Simulation summary

bare Cu₂O (111) substrate, surface O atom (bonded to Cu, and to C and Ga of the adsorbate; 0.8 Å above the adsorbate-free surface's top heavy atom) beside reacted GaEt3 (split into C4H10Ga (on O) and C2H5CuO (with CuO from the slab, with no bond to the surface)), adsorbed at an areal density of 0.81/nm²
functional: r²SCAN+rVV10
remark: another termination may be more stable; the surface is metastable, as it has a lower form; includes a rearrangement of the slab; other products may be lower
O–Cu bond length: 1.96 Å
oxygen–carbon bond distance to the adsorbate: 1.44 Å
oxygen–gallium bond distance to the adsorbate: 1.98 Å